First-principles data

compound, symmetry, system, method, remark, substitution energy E_sub [eV]
TiIrCo4, F-43m, "Rh substituting for Co, 1 in 16", AM05, doubtful: it includes the strain energy of another functional's geometry, 0.51
calcium metagermanate perovskite, "Pnma, #62", "Te_Ca defect, 1 in 8", HSE, -, 8.82